Simulation summary

compound; symmetry; case; method; remark; result
Pt-substituted NiAl(110) (one Al replaced in the terminating Al/Ni plane); -; -; RPBE on rescaled rev-vdW-DF2 geometries; the same calculation in rev-vdW-DF2 missed its lab check on pure metals; "substitution energy (Pt taken from solid Pt, Al returned to solid Al) 0.58 eV; segregation energy (from the like site 4.2 Å deep, negative if this site is favored) 0.01 eV"
gaseous Si(vinyl)⁻; -; triplet, anion of: vinylsilicon; ωB97X-D3(BJ); -; Si-C distance (center to ligand) 1.889 Å
clean (001)-oriented C54 TiSi₂ surface; -; "C atom (bonded to 3 H and N; one of 4 alike) of intact adsorbed SiMe2(NMe2)2, coverage 0.64 per nm²"; PBEsol ΔSCF on r2SCAN+rVV10 geometries; "its lab check passed, but had no case like this; the thin slab distorts; the surface is metastable, as it has a lower form"; core-level C 1s binding energy (from the Fermi level, calibrated to one measured line) 286.17 eV
substitutional O on the Se sublattice next to an adjacent V_Se in the same Se sublayer of unsupported monolayer 2H-MoSe₂; -; -; rev-vdW-DF2; "a lower bound, as the guest's own compounds aren't counted; not checked against measurements"; "formation energy when neutral (Mo-rich, with O from O2 gas) -0.86 eV; formation energy when neutral (Se-rich, with O from O2 gas) 0.98 eV"
the aqueous conversion of [Sn(C2H4O2)(OH)(H2O)2]⁺ (distorted seesaw, singlet, ligand bound by 1 carboxyl O, protonated at carboxyl O) to [Sn(C2H3O2)(H2O)3]⁺ (square pyramidal, singlet, ligand bound by 2 carboxyl O); -; "balanced by liquid water; ligand, in any protonation state: acetate"; LC-ωPBE-D3(BJ)/SMD//B3LYP-D4 with no outer waters; not checked against measurements; standard Gibbs energy change at 25 °C -9.5 kJ/mol
gas-phase reaction Sn(OiPr)4 → SnH(OiPr)3 + Me2CO; -; -; PBE0-D3(BJ); not checked against measurements; "activation enthalpy at 298 K (one step) 174.5 kJ/mol; activation entropy at 298 K and 1 bar (one step) 18 J/(mol K)"
amorphous InGaZnO₄ quenched at 270 K/ps; -; "O atom (bonded to 1 In, 1 Ga and 1 Zn; 3.59 Å from the defect) at an O vacancy holding one H (charge -1; as H on metal; the missing O was bonded to 1 In, 1 Ga and 2 Zn; nearest metals Ga at 1.9 Å, Zn at 2.4 Å, Zn at 2.5 Å, In at 2.9 Å and Ga at 3.4 Å)"; LAK on r2SCAN geometries; "such values missed their lab check; a learned potential made the glass; it may ionize in a larger cell; metals trap two of the electrons, and in HSE06 such forms are almost never as stable as charge +1"; quadrupole coupling C_Q of ¹⁷O -4.30 MHz
amorphous In-Ga-Zn oxide (In:Ga:Zn = 1:4:1); -; O atom (bonded to 2 Ga and 1 Zn at 1.83 to 1.97 Å), defect-free, quenched sample 2; HSE06 on r2SCAN geometries; "such values missed their lab check; a learned potential made the glass"; quadrupole coupling C_Q of ¹⁷O 5.66 MHz
freestanding HfO₂ membrane with (001) faces and 6 cation layers, derived from the tetragonal P42/nmc polymorph; -; indexed on a 3.6 × 3.6 × 5.2 Å cell, at +3% biaxial strain, bare, held to its symmetry; one-shot HSE06 on r2SCAN+rVV10 orbitals and geometries; "not checked against measurements; keeps its phase only while its symmetry is held"; "surface energy (mean of both faces, relative to the equally strained crystal) 1.34 J/m²; energy relative to the bulk monoclinic (P21/c) phase without strain 642.1 meV per cation"
the transition state of the gas-phase oxidative addition Rh(acac) + SiH2Cl2 → Rh(SiH2Cl)(acac)Cl; -; "triplet path; acac: acetylacetonate"; ωB97X-D3(BJ); -; "Si-Cl distance (breaking bond) 2.43 Å; Si-Cl Mayer bond order (breaking bond) 0.51; Rh-Si distance (forming bond) 2.31 Å; Rh-Si Mayer bond order (forming bond) 0.83; Rh-Cl distance (forming bond) 2.31 Å; Rh-Cl Mayer bond order (forming bond) 0.71"
monoclinic ZrO2; P21/c; C on O's site next to Mg on Zr's site, charge +2, at a 3-fold site of O, C1 symmetry, local vibrational mode: the 2nd highest of 3, mainly a stretch of O-C; HSE06 at r2SCAN's lattice; its lab check passed, but had no case like this; harmonic wavenumber 1189 cm-1
polar orthorhombic (Pca21) HfO2 with Ta on 3.12% of the cation sites and N on 1.56% of the anion sites; -; stress-free, one quasi-random Hf31TaO63N cell; HSE06; -; "mean static permittivity (at fixed strain) 21.2; static permittivity along the long axis a (at fixed strain) 18.6; static permittivity along b (at fixed strain) 23.0; static permittivity along the polar axis c (at fixed strain) 22.2"
am-SiO₂ with a surface OH concentration of 4.1 per nm²; -; "C atom (in C7H8OSi; bonded to 3 H and O) of the adsorbed product of the step O-H* + O-SiPh(OMe)2* → (O)2SiPh(OMe)* + MeOH (earlier: SiPh(OMe)3 binds at O-H and loses OMe as MeOH), coverage 0.69 per nm²"; r2SCAN ΔSCF on r2SCAN+rVV10 geometries; "its lab check passed, but had no case like this; one small patch, and a learned potential made the glass; the surface is metastable, as it has a lower form; the product may have lower forms"; core-level C 1s binding energy (from the vacuum level of the adsorbate-free surface, calibrated to one measured line) 292.32 eV
vapor-phase elimination of atomic I from InH₂I to give InH₂; -; -; CCSD(T)//ωB97X-D3(BJ); not checked against measurements; bond dissociation energy at 0 K 3.03 eV
transfer of one I atom from adsorbed Al(N(CH₃)₂)I2 to the Al-terminated γ-TiAl(110) surface to leave adsorbed Al(N(CH₃)₂)I; -; -; rev-vdW-DF2; this method puts whole depositions too far uphill; reaction energy (each species adsorbed separately) -0.01 eV
gaseous TaF4(NEt2); -; -; PBE0-D3(BJ); -; "dipole moment 4.49 D; HOMO energy -7.84 eV; theoretical HOMO-LUMO gap 6.08 eV; zero-point energy 388.7 kJ/mol; standard entropy at 298 K 487 J/(mol K); harmonic wavenumber of the strongest infrared band 632 cm-1"
gas-phase reaction MoO2Et2 → MoO2Et + Et; -; -; CCSD(T)//PBE0-D3(BJ); -; bond dissociation enthalpy at 298 K 263.9 kJ/mol
pristine ruthenium (0001) substrate; -; "surface Ru atom (bonded to 9 Ru, and to Al of the adsorbate; level with the adsorbate-free surface's top heavy atom) beside intact adsorbed AlCl3, coverage 0.99 per nm²"; r2SCAN+rVV10; at best metastable, as a reacted form is lower; "shortest bond length Ru-Ru 2.58 Å; longest bond length Ru-Ru 2.76 Å; bond length Ru-Al (to the adsorbate) 2.49 Å"
Ge dangling bond (Ge_3≡Ge•) with added F near the Al₂O₃/Ge(001) interface; -; 0.5 Å into the Ge from interface 2, the lower (001) face of Ge against Al2O3; r2SCAN; "one site in one model; the site was built around H, so may be tight; a lower structure may be missing; the defect moves or rebonds away from this site; not checked against measurements"; "passivation reaction energy (negative if exothermic) exchanging atoms with F2 molecules (Fermi level at mid-gap of Ge) -3.50 eV; passivation reaction energy (negative if exothermic) from HF, releasing 1/2 H2 (Fermi level at mid-gap of Ge) -0.68 eV"
rubidium–hafnium neutral-atom pair in isolation; -; lowest electronic state found, head-on collision, by centre-of-mass energy; scalar-relativistic PBE0; not checked against measurements; "distance of closest approach (at 300 eV) 0.931 Å; distance of closest approach (at 1000 eV) 0.685 Å; distance of closest approach (at 3000 eV) 0.507 Å"
1:1 complex formation in water (Sb(OH)₃ + NH₂OH ⇄ Sb(NH₂OH)(OH)₃); -; ligand, in any protonation state: hydroxylamine; r2SCAN-D4/SMD//B3LYP-D4 with no outer waters; not checked against measurements, and ωB97M-V/SMD's mean absolute error on binding constants is 8.1 log units; log10 of the equilibrium constant at 25 °C -1.7
gaseous IrCp(C2H4); -; name: (cyclopentadienyl)(ethylene)iridium; binary-encounter-Bethe (BEB) theory on Hartree-Fock orbitals with an ωB97M-V threshold; "not checked against measurements; Hartree-Fock's electronic state may differ from DFT's"; "total electron-impact ionization cross section at 50 eV 21.4 Å²; total electron-impact ionization cross section at 70 eV 22.5 Å²; total electron-impact ionization cross section at 100 eV 21.8 Å²; total electron-impact ionization cross section at 200 eV 17.3 Å²; total electron-impact ionization cross section at 500 eV 10.2 Å²; total electron-impact ionization cross section at 1000 eV 6.17 Å²"
an isolated pair of neutral Ru and La atoms; -; lowest electronic state found, relative to the separate atoms; scalar-relativistic MP2; not checked against measurements; "interaction energy (1.2 Å apart) 91.69 eV; interaction energy (1.3 Å apart) 53.11 eV; interaction energy (1.4 Å apart) 28.98 eV"
F solute at the bcc Mo Σ7 (321)[1̄11] STGB; -; interstitial, 2.69 solute atoms per nm²; LAK + Landauer transport; "the same calculation in r2SCAN missed its lab check on pure metals' clean boundaries; may not be converged"; "specific resistance added to the clean boundary's 0.258 fΩ m²; specific resistance 1.06 fΩ m²; mean electron reflection probability 54.8 %; Landauer conductance per area 0.5170 ×10¹⁵ S/m²"